Calculations on the Ni$_{Si}$ defect in zinc-blende SiGe (an ordered alloy, charge +1, spin 1/2, about C3v symmetry, nucleus: Ge with 4 Si at 2.40 Å, 6.04 Å from the atom with the most spin, mean of 3 alike) with HSE (remark: sensitive to the k-mesh; the isotropic part lacks core polarization) yield a principal ⁷³Ge hyperfine value (smallest in size) of -4.08 MHz, a principal ⁷³Ge hyperfine value (middle in size) of -4.32 MHz and a principal ⁷³Ge hyperfine value (largest in size) of -8.85 MHz.